Calculated properties

* MgZnSe2 (space group P-4m2), interstitial Co, an ordered alloy: DD-RSH-CAM nearest-neighbour Co–Se distance, charge state +2 2.47 Å, nearest-neighbour Co–Se distance, charge state +1 2.41 Å